formula & space group & case & theory & remark & result & experimental value \\
\hline
Pd-Ni compound Pd$_2$Ni$_3$ & - & (100)-oriented film, t$_{film}$ ≈ 7 Å, surface ∥ parent {211}_cubic & PBE & - & electron work function 4.7 eV & - \\
zincblende gallium mononitride(110) & F$\bar{4}$3m & 11.0 Å thick layer & PBE+D2 & - & ionisation energy 5.7 eV & GaN (P63mc): ionisation energy = 7.5 eV (p-type; sum of electron affinity and band gap) \\
La-Pt-Au compound La$_2$PtAu & Amm2 & Sr$_\text{La}$ (next to 3 Au and 4 Pt), 12.5% Sr doping & PBEsol & - & D(E) averaged from about 0.4 eV below to about 0.4 eV above E$_F$ 0.748 states/eV per atom & - \\
TiVCo2Si2 & Pmn21 & (100) surface, 7.2 Å film & PBE & - & electron work function 4.5 eV & - \\
Pb$_2$TiVO$_6$ (lead titanium vanadium oxide) & P4/mmm & As$_\text{O}$ (site 1 of 5), 16.7% As doping & LAK & - & D(E) averaged from about 0.4 eV below to about 0.4 eV above E$_F$ 0.203 states/eV per atom & - \\
S1 Se7 Sn4 & P3m1 & As$_\text{Se}$ (site 5 of 7), 1 of 21 replaced & PBE+D3(BJ) & - & calculated energy gap between occupied and unoccupied states 0.000 eV & - \\
Al6P2As3Sb & Cm & - & SCAN & doubtful: it includes the strain energy of another functional's geometry & formation enthalpy -0.6 eV/atom & - \\
tetragonal tungstia & P4/nmm & - & PBE & - & formation enthalpy -2.2 eV/atom & WO3 (P21/c): formation enthalpy = -195.7 kcal/mol (298 K) \\